{"formula": "gaseous SnCl2(NMe2)", "case": "name: dichloro(dimethylamido)tin", "xc": "r²SCAN-D4//ωB97X-D3(BJ)", "remark": "not checked against measurements", "vertical ionisation energy (VIE) [eV]": 8.63, "first adiabatic ionization energy [eV]": 8.15, "vertical electron affinity (VEA) [eV]": 2.33, "adiabatic electron affinity E_ea [eV]": 2.89, "E(neutral) − E(anion) at the anion's equilibrium geometry [eV]": 3.44}
{"formula": "a-SiO2 (4.1 OH/nm²)", "case": "reaction O-H* + ZrCl4 → O-ZrCl3* + HCl at a full inhibitor layer of (dimethylamino)trimethylsilane (bound by SiMe3(NMe2) + H* → SiC3H9* + C2H7N; 2.8 per nm²), lateral cell area 1.45 nm², under 10 Pa of gas", "xc": "transition-state theory on rev-vdW-DF2//r²SCAN+rVV10", "remark": "not checked against measurements; one patch of a glass that a learned potential made; the slab has a lower form; with estimated vibrations", "log10(r_net / s⁻¹) per site at 150 °C, competing reactions neglected": -11.0, "log10(r_net / s⁻¹) per site at 250 °C, competing reactions neglected": -9.2, "log10(r_net / s⁻¹) per site at 350 °C, competing reactions neglected": -7.9}